r2SCAN+rVV10 predicts that the reaction O-H* + MoCl5 → O-MoCl4* + HCl at a full inhibitor layer of HCOOH (bound by HCOOH + OH* → CHO2* + H2O; 4.1 per nm²), less one molecule per cell, on amorphous SiO$_2$ surface with an OH density of 4.1 nm⁻² (surface cell area 1.45 nm²) (remark: one patch of a glass that a learned potential made; the slab has a lower form) has a Bader net atomic charge of the reacting O at the saddle point of -1.39 e, a Bader net atomic charge of the reacting H at the saddle point of 0.52 e, a Bader net atomic charge of the reacting Mo at the saddle point of 2.18 e and a Bader net atomic charge of the reacting Cl at the saddle point of -0.47 e.